{"formula": "non-crystalline InGaZnO4 formed by cooling at 3 kelvin per picosecond", "case": "Ga atom (bonded to 4 O; 3.78 Å from the defect) at interstitial H (charge -1; as H on metal; nearest metals In at 1.8 Å, Ga at 2.1 Å, Ga at 2.6 Å, Ga at 2.8 Å and Ga at 2.8 Å)", "xc": "LAK on r2SCAN geometries", "remark": "such values missed their lab check; a learned potential made the glass; usually not the lowest form at this charge; includes a lasting rearrangement of the glass", "C_Q(⁷¹Ga) [MHz]": 16.6}